We ran r2SCAN+rVV10 on Ge2Sb2S5 (space group P-3m1) and found that its degree of current spin polarization (negative when minority-spin dominated) is 0.00 %, its rms Fermi velocity is 2.18 10⁵ m/s, its lowest Drude plasma frequency in any crystal direction is 0.69 eV, its bulk resistivity times mean free path, ρ0λ is 163.7 10⁻¹⁶ Ω m², its (ρλ)_min (best transport axis) is 146.8 10⁻¹⁶ Ω m² and its ρ0λ along the worst transport axis is 212.6 10⁻¹⁶ Ω m². When In4GeS3 (space group I4/mmm) is calculated with r²SCAN, the degree of current spin polarization (negative when minority-spin dominated) is 0.00 %, the lowest Drude plasma frequency in any crystal direction is 3.83 eV, the highest Drude plasma frequency along any direction is 5.36 eV, the bulk resistivity times mean free path, ρ0λ is 19.2 10⁻¹⁶ Ω m², the (ρλ)_min (best transport axis) is 16.1 10⁻¹⁶ Ω m² and the ρ0λ along the worst transport axis is 31.4 10⁻¹⁶ Ω m². We ran r²SCAN on Ca3Cu4Sn4 (space group Immm) and found that its degree of current spin polarization (negative when minority-spin dominated) is 0.00 %, its lowest Drude plasma frequency in any crystal direction is 3.49 eV, its highest Drude plasma frequency along any direction is 4.17 eV, its bulk resistivity times mean free path, ρ0λ is 18.4 10⁻¹⁶ Ω m², its (ρλ)_min (best transport axis) is 15.4 10⁻¹⁶ Ω m² and its ρ0λ along the worst transport axis is 20.7 10⁻¹⁶ Ω m². When CaNi2Si (space group P63/mmc) is calculated with r²SCAN, the degree of current spin polarization (negative when minority-spin dominated) is 0.00 %, the lowest Drude plasma frequency in any crystal direction is 2.42 eV, the highest Drude plasma frequency along any direction is 6.34 eV, the bulk resistivity times mean free path, ρ0λ is 10.7 10⁻¹⁶ Ω m², the (ρλ)_min (best transport axis) is 7.8 10⁻¹⁶ Ω m² and the ρ0λ along the worst transport axis is 40.1 10⁻¹⁶ Ω m². We ran r²SCAN on RuB4 (space group Pmmn) and found that its degree of current spin polarization (negative when minority-spin dominated) is 0.00 %, its lowest Drude plasma frequency in any crystal direction is 1.77 eV, its highest Drude plasma frequency along any direction is 3.53 eV, its bulk resistivity times mean free path, ρ0λ is 49.9 10⁻¹⁶ Ω m², its (ρλ)_min (best transport axis) is 26.9 10⁻¹⁶ Ω m² and its ρ0λ along the worst transport axis is 89.9 10⁻¹⁶ Ω m². When CsCl-type ScAl is calculated with r²SCAN, the degree of current spin polarization (negative when minority-spin dominated) is 0.00 %, the lowest Drude plasma frequency in any crystal direction is 3.67 eV, the highest Drude plasma frequency along any direction is 3.67 eV, the bulk resistivity times mean free path, ρ0λ is 19.6 10⁻¹⁶ Ω m², the (ρλ)_min (best transport axis) is 19.6 10⁻¹⁶ Ω m² and the ρ0λ along the worst transport axis is 19.6 10⁻¹⁶ Ω m². When HfTa2Te6 (space group C2/m) is calculated with r2SCAN+rVV10, the degree of current spin polarization (negative when minority-spin dominated) is -14 %, the rms Fermi velocity is 4.17 10⁵ m/s, the lowest Drude plasma frequency in any crystal direction is 1.29 eV, the bulk resistivity times mean free path, ρ0λ is 27.1 10⁻¹⁶ Ω m², the (ρλ)_min (best transport axis) is 18.2 10⁻¹⁶ Ω m² and the ρ0λ along the worst transport axis is 101.5 10⁻¹⁶ Ω m². We ran r2SCAN+D4 on IrSb2 (space group P-1) and found that its degree of current spin polarization (negative when minority-spin dominated) is 0.00 %, its rms Fermi velocity is 4.81 10⁵ m/s, its lowest Drude plasma frequency in any crystal direction is 1.52 eV, its largest principal plasma frequency is 2.45 eV, its bulk resistivity times mean free path, ρ0λ is 62.4 10⁻¹⁶ Ω m² and its (ρλ)_min (best transport axis) is 47.9 10⁻¹⁶ Ω m². We ran r²SCAN on In3Sn (space group C2/m) and found that its degree of current spin polarization (negative when minority-spin dominated) is 0.00 %, its lowest Drude plasma frequency in any crystal direction is 8.61 eV, its highest Drude plasma frequency along any direction is 9.52 eV, its bulk resistivity times mean free path, ρ0λ is 8.3 10⁻¹⁶ Ω m², its (ρλ)_min (best transport axis) is 7.7 10⁻¹⁶ Ω m² and its ρ0λ along the worst transport axis is 9.5 10⁻¹⁶ Ω m². When TiAg3 (space group P4/nmm) is calculated with r²SCAN, the degree of current spin polarization (negative when minority-spin dominated) is 0.00 %, the lowest Drude plasma frequency in any crystal direction is 4.59 eV, the highest Drude plasma frequency along any direction is 5.55 eV, the bulk resistivity times mean free path, ρ0λ is 14.7 10⁻¹⁶ Ω m², the (ρλ)_min (best transport axis) is 13.8 10⁻¹⁶ Ω m² and the ρ0λ along the worst transport axis is 16.8 10⁻¹⁶ Ω m². We ran r²SCAN on NaTc3As2 (space group P6/mmm) and found that its degree of current spin polarization (negative when minority-spin dominated) is 0.00 %, its lowest Drude plasma frequency in any crystal direction is 2.62 eV, its highest Drude plasma frequency along any direction is 3.85 eV, its bulk resistivity times mean free path, ρ0λ is 18.1 10⁻¹⁶ Ω m², its (ρλ)_min (best transport axis) is 12.9 10⁻¹⁶ Ω m² and its ρ0λ along the worst transport axis is 22.7 10⁻¹⁶ Ω m². When Tl2Nb3Se6 (space group R32) is calculated with r²SCAN, the degree of current spin polarization (negative when minority-spin dominated) is 0.00 %, the lowest Drude plasma frequency in any crystal direction is 0.34 eV, the highest Drude plasma frequency along any direction is 2.27 eV, the bulk resistivity times mean free path, ρ0λ is 45.6 10⁻¹⁶ Ω m², the (ρλ)_min (best transport axis) is 30.8 10⁻¹⁶ Ω m² and the rms Fermi velocity is 3.15 10⁵ m/s. We ran r²SCAN on MnP-type PtGe and found that its degree of current spin polarization (negative when minority-spin dominated) is 0.00 %, its lowest Drude plasma frequency in any crystal direction is 4.24 eV, its highest Drude plasma frequency along any direction is 4.90 eV, its bulk resistivity times mean free path, ρ0λ is 18.6 10⁻¹⁶ Ω m², its (ρλ)_min (best transport axis) is 16.5 10⁻¹⁶ Ω m² and its ρ0λ along the worst transport axis is 20.9 10⁻¹⁶ Ω m². When Ba2Ta5O9 (space group P4/mmm) is calculated with r²SCAN, the degree of current spin polarization (negative when minority-spin dominated) is 0.00 %, the lowest Drude plasma frequency in any crystal direction is 0.99 eV, the highest Drude plasma frequency along any direction is 3.83 eV, the bulk resistivity times mean free path, ρ0λ is 31.3 10⁻¹⁶ Ω m², the (ρλ)_min (best transport axis) is 21.6 10⁻¹⁶ Ω m² and the ρ0λ along the worst transport axis is 279.4 10⁻¹⁶ Ω m². We ran r2SCAN+rVV10 on Sr4Se3 (space group R-3m) and found that its degree of current spin polarization (negative when minority-spin dominated) is 0.00 %, its rms Fermi velocity is 2.78 10⁵ m/s, its lowest Drude plasma frequency in any crystal direction is 0.51 eV, its bulk resistivity times mean free path, ρ0λ is 119.9 10⁻¹⁶ Ω m², its (ρλ)_min (best transport axis) is 86.6 10⁻¹⁶ Ω m² and its ρ0λ along the worst transport axis is 517.0 10⁻¹⁶ Ω m². When CuZnGa4 (space group P4/mmm) is calculated with r²SCAN, the degree of current spin polarization (negative when minority-spin dominated) is 0.00 %, the lowest Drude plasma frequency in any crystal direction is 4.68 eV, the highest Drude plasma frequency along any direction is 8.33 eV, the bulk resistivity times mean free path, ρ0λ is 11.2 10⁻¹⁶ Ω m², the (ρλ)_min (best transport axis) is 9.1 10⁻¹⁶ Ω m² and the ρ0λ along the worst transport axis is 20.8 10⁻¹⁶ Ω m².